Simulation summary

According to r²SCAN, Zr3CoGa3 (C2/m) has a net magnetic moment of 0.00 μB/atom.
According to r²SCAN, Zr5Se4 (I4/m) has an elastic constant (C11) of 115 GPa, an elastic constant (C12) of 67.6 GPa, an elastic constant (C13) of 61.4 GPa, an elastic constant (C33) of 149 GPa, an elastic constant (C44) of 53.5 GPa and an elastic constant (C66) of 27.9 GPa.